{"formula": "tetragonal MgZnSe2", "sg": "P-4m2, No. 115", "case": "substitutional La impurity at the Zn site, an ordered alloy", "xc": "HSE06 hybrid DFT", "remark": "this charge state isn't settled", "La–Se nearest-neighbour bond length for charge +1 [Å]": 2.81, "off-center displacement of La (charge state +1) [Å]": 0.02}